First-principles data

PBEsol run on InGa3O6 [R3] finished: enthalpy of mixing ΔH_mix from the R-3c end members In2O3 and Ga2O3 = 21.54 meV per atom
PBE run on awaruite (Ni3Fe), (111) face, t_film = 8.1 Å finished: net spin moment = 1.20 μB/atom
HSE06 run on tungsten disulfide (WS2), neutral tungsten vacancy in a sheet, 36-site supercell finished: VBM depth below vacuum = 6.01 eV
PBE run on BiSb3Te6 [Cm], neutral Sb vacancy (site 2 of 3), 30-atom cell, from the pure elements finished: E_f = 1.27 eV
PET-MAD-S 1.6 (machine-learned potential) run on NbMoN2 [P63/mmc], Hf substituting for Nb, 1 in 8 finished: ΔE_sub = -0.87 eV
WC run on Zn2BeS2Se [P3m1], (11-20) face, t_film = 3.7 Å finished: VBM depth below vacuum = 6.26 eV
PBEsol run on cesium strontium bromide (CsSrBr3) [Pnma] finished: volume per atom = 39.6 Å³/atom
r2SCAN+D4 run on rock-salt LaSb [Fm-3m], (001) surface, 13.1 Å film (remark: doubtful) finished: density of states within about 0.2 eV of the Fermi energy = 0.046 states/eV per atom
MS2 run on NbBiTe4 [Imma], (110) face, t_film = 5.7 Å (remark: doubtful: the gap is so narrow that the bands may be crossed or inverted) finished: calculated electronic band gap = 0.06 eV
PBE+D3(BJ) run on BiSb3Se3Te3 [Cm], phosphorus substituting for selenium (next to 3 Sb), 1 in every 9 substituted finished: lattice constant a = 7.131 Å, unit-cell edge length b = 4.167 Å, unit-cell parameter c = 19.58 Å, avg. dopant–NN distance (3 neighbors) = 2.660 Å, change in cell volume per atom = -1.540 %
PBEsol run on CoPd [P-6m2], (11-20) surface, 8.0 Å film finished: E_surf = 2.08 J/m2
PBEsol run on NbCu [P63/mmc], (11-20) surface, 4.0 Å film finished: E_surf = 1.57 J/m2